Compound  Space group  System  Functional  Remark  Result
AlTaB4  Pmmm  neutral boron-site vacancy (site 2 of 2), simulation box of 24 atoms  DFT-PBEsol  -  electronic density of states near the Fermi level (within about 0.4 eV) 0.182 states/eV per atom
BAlPSb  Pmm2  neutral Al vacancy, 32-atom cell  DFT-PBE  doubtful  electronic density of states near the Fermi level (within about 0.4 eV) 0.098 states/eV per atom
ZrScHg6  P-6m2  -  DFT-PBEsol  -  electronic density of states near the Fermi level (within about 0.4 eV) 0.522 states/eV per atom
NiPd  R-3m  -  TPSS  -  electronic density of states near the Fermi level (within about 0.4 eV) 1.314 states/eV per atom; DOS spin polarization near EF -63.03 %; largest atomic spin magnetic moment 0.813 μ_B
Al2Pt  I4/mmm  copper substitutional on platinum, biaxial ε∥ = +1% on (001), doping level 1/8  DFT-PBE  -  electronic density of states near the Fermi level (within about 0.4 eV) 0.392 states/eV per atom
ordered PtGe0.5Si0.5  Pm  aluminum substitutional on silicon (next to 2 Ge and 6 Pt), doped with 12.5% aluminum  DFT-PBE  -  electronic density of states near the Fermi level (within about 0.4 eV) 0.254 states/eV per atom
Ni2Pt  Immm  -  r2SCAN+rVV10  -  electronic density of states near the Fermi level (within about 0.4 eV) 1.076 states/eV per atom; DOS spin polarization near EF -70.91 %; largest atomic spin magnetic moment 0.881 μ_B
Al4CoRu  R-3m  neutral cobalt-on-aluminum antisite (10-fold site), simulation box of 24 atoms  DFT-PBEsol  -  electronic density of states near the Fermi level (within about 0.4 eV) 0.582 states/eV per atom; DOS spin polarization near EF -16.03 %; total spin moment per cell 1.623 μ_B; largest atomic spin magnetic moment 1.227 μ_B
Sn4Si4C5Ge3  Pm  nitrogen substitutional on carbon (next to 2 Si and 2 Sn), 1/10 substitution  DFT (LDA)  -  electronic density of states near the Fermi level (within about 0.4 eV) 0.140 states/eV per atom
Hf2ZrTa3N6  P3m1  -  r2SCAN+rVV10  -  electronic density of states near the Fermi level (within about 0.4 eV) 0.284 states/eV per atom
Ti2Hf3CN4  R3m  lead substitutional on titanium (site 1 of 2), doped with 16.7% lead  DFT-PBEsol  -  electronic density of states near the Fermi level (within about 0.4 eV) 0.309 states/eV per atom
CuGaGe2O6  R3  -  DFT (LDA)  -  electronic density of states near the Fermi level (within about 0.4 eV) 0.097 states/eV per atom
CdZnO2  P4/mmm  neutral O vacancy (next to 4 Cd and 2 Zn), 32-atom cell  DFT-PBEsol  doubtful: the average over energy may be far from the value at the Fermi level itself, and can even change the other way  electronic density of states near the Fermi level (within about 0.4 eV) 0.030 states/eV per atom
B1 AlAs  -  mercury substitutional on aluminum, 1/16 substitution  DFT-r2SCAN  -  electronic density of states near the Fermi level (within about 0.4 eV) 0.355 states/eV per atom
Li9Ge4  P6_3/mmc  -  DFT-PBE  -  electronic density of states near the Fermi level (within about 0.4 eV) 0.206 states/eV per atom
PtSe2  -  2D form  DFT-PBEsol  doubtful: the average over energy may be far from the value at the Fermi level itself, and can even change the other way  electronic density of states near the Fermi level (within about 0.4 eV) 0.013 states/eV per atom
BiV6Sb3  R3m  -  DFT-PBEsol  -  electronic density of states near the Fermi level (within about 0.4 eV) 0.869 states/eV per atom
CsCl-type PdAl  -  neutral palladium-on-aluminum antisite, simulation box of 32 atoms  DFT-PBEsol  -  electronic density of states near the Fermi level (within about 0.4 eV) 0.321 states/eV per atom
W2Nb2Se5Te3  P3m1  iodine substitutional on tellurium (site 1 of 3), 1/9 substitution  PBE+D3(BJ)  doubtful: the average over energy may be far from the value at the Fermi level itself, and can even change the other way  electronic density of states near the Fermi level (within about 0.4 eV) 0.474 states/eV per atom
AlNbTi2C2  P3m1  neutral niobium-site vacancy (3-fold site), simulation box of 48 atoms  DFT-PBE  doubtful: the average over energy may be far from the value at the Fermi level itself, and can even change the other way  electronic density of states near the Fermi level (within about 0.4 eV) 0.383 states/eV per atom
YB6  Pm-3m  Er substituting for Y, 25% Er  DFT (LDA)  doubtful  electronic density of states near the Fermi level (within about 0.4 eV) 0.373 states/eV per atom; DOS spin polarization near EF -69.07 %
AuTa5S  F-43m  tellurium substitutional on sulfur, 1/4 substitution  optB88-vdW  -  electronic density of states near the Fermi level (within about 0.4 eV) 0.596 states/eV per atom
SiGe5C2  P-42m  -  DFT-r2SCAN  doubtful  electronic density of states near the Fermi level (within about 0.4 eV) 0.079 states/eV per atom
MnPd2Li  Fm-3m  neutral Mn-on-Pd antisite, 32-atom cell  DFT-PBEsol  -  electronic density of states near the Fermi level (within about 0.4 eV) 0.407 states/eV per atom; DOS spin polarization near EF -23.23 %; total spin moment per cell 39.12 μ_B; largest atomic spin magnetic moment 3.768 μ_B